Calculated properties

We ran r²SCAN with spin–orbit coupling on francium lithium bromide (Fr2LiBr3) (No. 63) and found that its hole-band spin splitting is 0.00 meV, its valence-band spin-splitting coefficient α is 0.00 eV Å, its spin splitting of the conduction band is 0.00 meV and its spin-splitting strength α in the conduction band is 0.00 eV Å.
When rubidium potassium indium bromide (Rb2K3InBr6) (No. 12) is calculated with r²SCAN with spin–orbit coupling, the hole-band spin splitting is 0.00 meV, the valence-band spin-splitting coefficient α is 0.00 eV Å, the spin splitting of the conduction band is 0.00 meV and the spin-splitting strength α in the conduction band is 0.00 eV Å.
We ran r²SCAN with spin–orbit coupling on MgZnGeO4 (P4122) and found that its hole-band spin splitting is 0.00 meV and its spin splitting of the conduction band is 0.00 meV.
When potassium thallium indium fluoride (KTl2InF6) (No. 87) is calculated with r²SCAN with spin–orbit coupling, the hole-band spin splitting is 0.00 meV, the valence-band spin-splitting coefficient α is 0.00 eV Å, the spin splitting of the conduction band is 0.00 meV and the spin-splitting strength α in the conduction band is 0.00 eV Å.
When K2Pa2O5F2 (I4/mmm) is calculated with r²SCAN with spin–orbit coupling, the hole-band spin splitting is 0.00 meV, the valence-band spin-splitting coefficient α is 0.00 eV Å, the spin splitting of the conduction band is 0.00 meV and the spin-splitting strength α in the conduction band is 0.00 eV Å.
We ran r²SCAN with spin–orbit coupling on monoclinic SiAs and found that its hole-band spin splitting is 0.00 meV, its valence-band spin-splitting coefficient α is 0.00 eV Å, its spin splitting of the conduction band is 0.00 meV and its spin-splitting strength α in the conduction band is 0.00 eV Å.
We ran r²SCAN with spin–orbit coupling on C8H8Cl2N4 (P-1) and found that its hole-band spin splitting is 0.00 meV, its valence-band spin-splitting coefficient α is 0.00 eV Å, its spin splitting of the conduction band is 0.00 meV and its spin-splitting strength α in the conduction band is 0.00 eV Å.
We ran r²SCAN with spin–orbit coupling on C10H10N4 (No. 2) and found that its hole-band spin splitting is 0.00 meV, its valence-band spin-splitting coefficient α is 0.00 eV Å, its spin splitting of the conduction band is 0.00 meV and its spin-splitting strength α in the conduction band is 0.00 eV Å.
We ran r²SCAN with spin–orbit coupling on Fr2CaH4 (I4/mmm) and found that its hole-band spin splitting is 0.00 meV, its valence-band spin-splitting coefficient α is 0.00 eV Å, its spin splitting of the conduction band is 0.00 meV and its spin-splitting strength α in the conduction band is 0.00 eV Å.
We ran r²SCAN with spin–orbit coupling on NbRb5O4F2 (No. 38) and found that its hole-band spin splitting is 1 meV and its spin splitting of the conduction band is 0.00 meV.
We ran r²SCAN with spin–orbit coupling on BaBOF3 (No. 14) and found that its hole-band spin splitting is 0.00 meV, its valence-band spin-splitting coefficient α is 0.00 eV Å, its spin splitting of the conduction band is 0.00 meV and its spin-splitting strength α in the conduction band is 0.00 eV Å.
We ran r²SCAN with spin–orbit coupling on AlSe2H (No. 6) and found that its hole-band spin splitting is 78 meV, its valence-band spin-splitting coefficient α is 0.47 eV Å, its spin splitting of the conduction band is 11 meV and its spin-splitting strength α in the conduction band is 0.15 eV Å.
When strontium aluminum chromium oxide (Sr4Al6CrO16) (No. 119) is calculated with r²SCAN with spin–orbit coupling, the hole-band spin splitting is 0.00 meV and the spin splitting of the conduction band is 0.00 meV.
When cesium lanthanum cadmium bromide (CsLaCdBr6) (No. 163) is calculated with r²SCAN with spin–orbit coupling, the hole-band spin splitting is 0.00 meV, the valence-band spin-splitting coefficient α is 0.00 eV Å, the spin splitting of the conduction band is 0.00 meV and the spin-splitting strength α in the conduction band is 0.00 eV Å.
We ran r²SCAN with spin–orbit coupling on barium silver bismuth sulfide (Ba2Ag5BiS6) (No. 12) and found that its hole-band spin splitting is 0.00 meV, its valence-band spin-splitting coefficient α is 0.00 eV Å, its spin splitting of the conduction band is 0.00 meV and its spin-splitting strength α in the conduction band is 0.00 eV Å.
We ran r²SCAN with spin–orbit coupling on bismuth protactinium sulfide (BiPaS4) (No. 10) and found that its hole-band spin splitting is 0.00 meV, its valence-band spin-splitting coefficient α is 0.00 eV Å, its spin splitting of the conduction band is 0.00 meV and its spin-splitting strength α in the conduction band is 0.00 eV Å.
When BeK2SiSe4 (No. 70) is calculated with r²SCAN with spin–orbit coupling, the hole-band spin splitting is 0.00 meV, the valence-band spin-splitting coefficient α is 0.00 eV Å, the spin splitting of the conduction band is 0.00 meV and the spin-splitting strength α in the conduction band is 0.00 eV Å.
When C8H6CdClN3O3S (No. 4) is calculated with r²SCAN with spin–orbit coupling, the hole-band spin splitting is 0.00 meV and the spin splitting of the conduction band is 0.00 meV.
When PSF3 (No. 14) is calculated with r²SCAN with spin–orbit coupling, the hole-band spin splitting is 0.00 meV, the valence-band spin-splitting coefficient α is 0.00 eV Å, the spin splitting of the conduction band is 0.00 meV and the spin-splitting strength α in the conduction band is 0.00 eV Å.
We ran r²SCAN with spin–orbit coupling on ZrRb2Te3O12 (No. 166) and found that its hole-band spin splitting is 0.00 meV, its valence-band spin-splitting coefficient α is 0.00 eV Å, its spin splitting of the conduction band is 0.00 meV and its spin-splitting strength α in the conduction band is 0.00 eV Å.
We ran r²SCAN with spin–orbit coupling on cesium rubidium protactinium oxide (CsRb2PaO4) (No. 12) and found that its hole-band spin splitting is 0.00 meV, its valence-band spin-splitting coefficient α is 0.00 eV Å, its spin splitting of the conduction band is 0.00 meV and its spin-splitting strength α in the conduction band is 0.00 eV Å.
We ran r²SCAN with spin–orbit coupling on lutetium yttrium oxide (Lu7YO12) (No. 24) and found that its hole-band spin splitting is 4 meV, its valence-band spin-splitting coefficient α is 0.08 eV Å and its spin splitting of the conduction band is 0.00 meV.
We ran r²SCAN with spin–orbit coupling on CaMg2(PO4)2 (P-3) and found that its hole-band spin splitting is 0.00 meV, its valence-band spin-splitting coefficient α is 0.00 eV Å, its spin splitting of the conduction band is 0.00 meV and its spin-splitting strength α in the conduction band is 0.00 eV Å.
When CsTlSbF5 (Cmcm) is calculated with r²SCAN with spin–orbit coupling, the hole-band spin splitting is 0.00 meV, the valence-band spin-splitting coefficient α is 0.00 eV Å, the spin splitting of the conduction band is 0.00 meV and the spin-splitting strength α in the conduction band is 0.00 eV Å.
When K3Ta3O12B2 (No. 189) is calculated with r²SCAN with spin–orbit coupling, the hole-band spin splitting is 0.00 meV and the spin splitting of the conduction band is 0.00 meV.
We ran r²SCAN with spin–orbit coupling on K2B2Se7 (No. 15) and found that its hole-band spin splitting is 0.00 meV, its valence-band spin-splitting coefficient α is 0.00 eV Å, its spin splitting of the conduction band is 0.00 meV and its spin-splitting strength α in the conduction band is 0.00 eV Å.
When potassium nickel telluride (K2NiTe2) (No. 71) is calculated with r²SCAN with spin–orbit coupling, the hole-band spin splitting is 0.00 meV, the valence-band spin-splitting coefficient α is 0.00 eV Å, the spin splitting of the conduction band is 0.00 meV and the spin-splitting strength α in the conduction band is 0.00 eV Å.
We ran r²SCAN with spin–orbit coupling on C12H10N2O5Pb (No. 9) and found that its hole-band spin splitting is 3 meV and its spin splitting of the conduction band is 2 meV.
When AcSeI (P4/nmm) is calculated with r²SCAN with spin–orbit coupling, the hole-band spin splitting is 0.00 meV, the valence-band spin-splitting coefficient α is 0.00 eV Å, the spin splitting of the conduction band is 0.00 meV and the spin-splitting strength α in the conduction band is 0.00 eV Å.
When C13H9FN4O4 (P-1) is calculated with r²SCAN with spin–orbit coupling, the hole-band spin splitting is 0.00 meV, the valence-band spin-splitting coefficient α is 0.00 eV Å, the spin splitting of the conduction band is 0.00 meV and the spin-splitting strength α in the conduction band is 0.00 eV Å.
We ran r²SCAN with spin–orbit coupling on palladium zirconium sulfide (PdZr2S4) (No. 8) and found that its hole-band spin splitting is 69 meV, its spin splitting of the conduction band is 0.00 meV and its spin-splitting strength α in the conduction band is 0.13 eV Å.
When ZnLaSbO (No. 166) is calculated with r²SCAN with spin–orbit coupling, the hole-band spin splitting is 0.00 meV, the valence-band spin-splitting coefficient α is 0.00 eV Å, the spin splitting of the conduction band is 0.00 meV and the spin-splitting strength α in the conduction band is 0.00 eV Å.